First-principles data

Formula & Symmetry & Case & Theory & Remark & Result \\
\hline
Rh5Al & Cmmm & In-on-Al substitution (In_Al), site fraction 1/6 & HSE06 hybrid DFT & - & density of states N(E) averaged over approximately E_F ± 0.4 eV 0.746 states/eV per atom \\
Ca3HfPd4 & P4/mmm & Ti substituting for Hf, 1 in 4 & r2SCAN meta-GGA & - & density of states N(E) averaged over approximately E_F ± 0.4 eV 0.495 states/eV per atom \\
L12 Fe3Ga & - & Zn-on-Ga substitution (Zn_Ga), site fraction 1/8 & r2SCAN meta-GGA & - & density of states N(E) averaged over approximately E_F ± 0.4 eV 0.485 states/eV per atom; DOS spin polarization near E_F -51.01 %; total magnetic moment per cell 58.59 μB; largest local spin magnetic moment μ_spin 2.615 μB \\
TiCu2Al & Fm-3m & - & MN12-L & - & density of states N(E) averaged over approximately E_F ± 0.4 eV 0.392 states/eV per atom \\
La4PdAg3 & P4/mmm & - & HSE06 hybrid DFT & - & density of states N(E) averaged over approximately E_F ± 0.4 eV 0.736 states/eV per atom \\
HgP2 & P-3m1 & - & rVV10 & - & density of states N(E) averaged over approximately E_F ± 0.4 eV 0.049 states/eV per atom \\
L11 PtCu & R-3m & Ti substituting for Pt, 1 in 16 & HSE06 hybrid DFT & - & density of states N(E) averaged over approximately E_F ± 0.4 eV 0.376 states/eV per atom \\
AgRh5Se8 & F-43m & - & DFT (PBEsol) & - & density of states N(E) averaged over approximately E_F ± 0.4 eV 0.545 states/eV per atom \\
V2AlC MAX phase & - & Hf-on-vanadium substitution (Hf_V), site fraction 1/16 & DFT (PBEsol) & - & density of states N(E) averaged over approximately E_F ± 0.4 eV 0.534 states/eV per atom \\
CaAl3Ge & P1 & - & r2SCAN meta-GGA & - & density of states N(E) averaged over approximately E_F ± 0.4 eV 0.396 states/eV per atom; polycrystalline shear modulus in the Voigt-Reuss-Hill approximation 12.84 GPa; Hill-averaged Young's modulus 35.96 GPa; ν_H 0.400 \\
rutile-type IrO2 & - & Lu-on-Ir substitution (Lu_Ir), site fraction 1/8 & BLYP & - & density of states N(E) averaged over approximately E_F ± 0.4 eV 0.543 states/eV per atom \\
YAg2Si2 & I4/mmm & neutral antisite Si on the Ag sublattice (Si_Ag), 25-atom supercell & r2SCAN meta-GGA & - & density of states N(E) averaged over approximately E_F ± 0.4 eV 0.275 states/eV per atom \\
ordered PtSSe0.5Te0.5 & Cm & Bi-on-Pt substitution (Bi_Pt) (next to 1 S, 2 Se and 3 Te), site fraction 1/12 & DFT-LDA & - & density of states N(E) averaged over approximately E_F ± 0.4 eV 0.234 states/eV per atom \\
RhCu3 & I4/mmm & - & DFT (PBEsol) & - & density of states N(E) averaged over approximately E_F ± 0.4 eV 0.874 states/eV per atom \\
Sr4Ir2CoPt & Pm & - & vdW-DF2 & - & density of states N(E) averaged over approximately E_F ± 0.4 eV 0.806 states/eV per atom; DOS spin polarization near E_F -26.74 %; largest local spin magnetic moment μ_spin 1.220 μB \\
Ti3SiCN & P-3m1 & O-on-C substitution (O_C), site fraction 1/8 & HSE06 hybrid DFT & - & density of states N(E) averaged over approximately E_F ± 0.4 eV 0.275 states/eV per atom \\
Ti3Co2Pd2As4 & Pm & - & DFT-LDA & - & density of states N(E) averaged over approximately E_F ± 0.4 eV 0.686 states/eV per atom \\
La2Ir3PtSn4 & P-4m2 & neutral Pt self-interstitial (Pt_i), 30-atom supercell & r2SCAN meta-GGA & - & density of states N(E) averaged over approximately E_F ± 0.4 eV 0.579 states/eV per atom \\
MgScPd4Ga2 & P4/mmm & Co-on-Pd substitution (Co_Pd), site fraction 1/16 & DFT (PBEsol) & - & density of states N(E) averaged over approximately E_F ± 0.4 eV 0.496 states/eV per atom; DOS spin polarization near E_F -1.63 %; total magnetic moment per cell 0.422 μB; largest local spin magnetic moment μ_spin 0.412 μB \\
Ag5Al3 & R3m & - & r2SCAN meta-GGA & doubtful & density of states N(E) averaged over approximately E_F ± 0.4 eV 0.264 states/eV per atom \\
La4Ni3Sb8 & Fmm2 & neutral missing Ni atom (v_Ni) (site 1 of 2), 30-atom supercell & HSE06 hybrid DFT & - & density of states N(E) averaged over approximately E_F ± 0.4 eV 0.407 states/eV per atom \\
ScTiPd6 & P4/mmm & Au-on-Pd substitution (Au_Pd) (next to 8 Pd and 4 Ti), site fraction 1/24 & rev-vdW-DF2 & doubtful & density of states N(E) averaged over approximately E_F ± 0.4 eV 0.479 states/eV per atom \\
ordered In0.5Al0.5P0.5Sb0.5 & P3m1 & neutral missing In atom (v_In), 36-atom supercell & r²SCAN+SOC & - & density of states N(E) averaged over approximately E_F ± 0.4 eV 0.166 states/eV per atom \\
Pt5InBi & P4/mmm & Sb-on-Bi substitution (Sb_Bi), site fraction 1/4 & r2SCAN meta-GGA & - & density of states N(E) averaged over approximately E_F ± 0.4 eV 0.321 states/eV per atom \\
Zr3Pd2Zn & P4mm & Au-on-Pd substitution (Au_Pd) (13-fold site), site fraction 1/8 & r2SCAN meta-GGA & - & density of states N(E) averaged over approximately E_F ± 0.4 eV 0.721 states/eV per atom \\
MoIr2Rh & Cmcm & Cu-on-Rh substitution (Cu_Rh), site fraction 1/8 & HSE06 hybrid DFT & - & density of states N(E) averaged over approximately E_F ± 0.4 eV 0.510 states/eV per atom \\
VWCr2 & P4/mmm & Ta-on-W substitution (Ta_W), site fraction 1/8 & DFT (PBEsol) & - & density of states N(E) averaged over approximately E_F ± 0.4 eV 0.637 states/eV per atom \\
Fe5Al6 & Immm & - & r2SCAN meta-GGA & - & density of states N(E) averaged over approximately E_F ± 0.4 eV 0.651 states/eV per atom; DOS spin polarization near E_F -37.38 %; largest local spin magnetic moment μ_spin 2.168 μB \\
Sr2AuIn6 & P-3m1 & Sn-on-In substitution (Sn_In), site fraction 1/36 & v2-sregTM & - & density of states N(E) averaged over approximately E_F ± 0.4 eV 0.501 states/eV per atom \\
LaRuFeP2 & I-4m2 & Hf-on-La substitution (Hf_La), site fraction 1/5 & DFT (PBEsol) & - & density of states N(E) averaged over approximately E_F ± 0.4 eV 0.534 states/eV per atom \\
Mg14GaSn & P-6m2 & neutral antisite Ga on the Mg sublattice (Ga_Mg) (next to 2 Ga and 10 Mg), 32-atom supercell & DFT-LDA & - & density of states N(E) averaged over approximately E_F ± 0.4 eV 0.378 states/eV per atom \\
PbSn2HgTe4 & P2/m & neutral Pb-on-Hg antisite, 32-atom cell & vdW-DF-cx & - & density of states N(E) averaged over approximately E_F ± 0.4 eV 0.320 states/eV per atom \\